Computed values

## Ta2Pt (P4/nmm)
DFT (r2SCAN) results
atomic volume: 17.1 Å^3/atom

## InLaSe (P4/nmm)
r2SCAN+rVV10 results
formation energy per atom: -1.45 eV per atom

## BaB₂O₄ (Pbcn), compare: structure
BEEF-vdW against the same structure relaxed again results
BEEF-vdW excess energy over the more stable structure reported for the trial: -14 meV/atom

## ZnCu₂SiTeSe₃(001) surface (Cm)
DFT (r2SCAN) results
surface energy γ: 0.37 J/m²

## GaLiSe₂(100) surface (P4₁2₁2)
r2SCAN+rVV10 results
ionization energy: 6.36 eV

## LiMnO4 (Cmcm)
DFT (r2SCAN) results
modulus of elasticity in shear: 23 GPa
E: 56 GPa

## Sn₄Nb₆Hf₄MgC₈ (P2/m)
DFT (r2SCAN) results
atomic volume: 15.5 Å^3/atom

## Sn2As (R-3m)
rev-vdW-DF2, with faces that a learned potential relaxed and DFT didn't results
energy of formation of a 5 nm nanocrystal based on surface slabs optimised with an ML potential instead of DFT: 0.091 eV per atom

## Mo₃Mg(001) surface (P4/nmm)
DFT (r2SCAN) results
vacuum work function: 3.22 eV

## Ni₂Cs₂C₆O₁₅ (R-3c)
r2SCAN+U results
remark: the magnetic order is undecided
magnetic moment per atom: 0.00 μ_B/atom

## MgCaTeSe (P6₃mc)
r2SCAN+rVV10 results
formation energy per atom: -1.64 eV per atom

## BiTeOF₇ (P2₁)
hybrid DFT (HSE06) results
magnetic moment per atom: 0.00 μ_B/atom

## SnLi₂O₃ (C2/m), neutral missing oxygen atom (V_O), O-rich chemical potentials
DFT (r2SCAN) results
E_form: 4.40 eV

## AlFe (P4/mmm)
DFT (r2SCAN) results
modulus of elasticity in shear: 58 GPa
E: 148 GPa
experiment: AlFe (B2, Pm-3m): Young's modulus = 261 GPa

## Bi₃Au₂La₅Sb₂ (P-3m1)
r2SCAN+D4 results
ρ: 8.61 g/cm^3
E_compound − E_competing phases: 44 meV/atom
total density of states (TDOS) at E_F: 0.46 per eV per atom

## FeCuAl2 (Fm-3m), (110) surface, slab: large
DFT (r2SCAN) results
r²SCAN ΔE_ads(H): -0.28 eV
E_ads of CH₃ (r2SCAN): 0.84 eV
atomic hydrogen adsorption energy minus CH₃ adsorption energy from the r²SCAN meta-GGA: -1.12 eV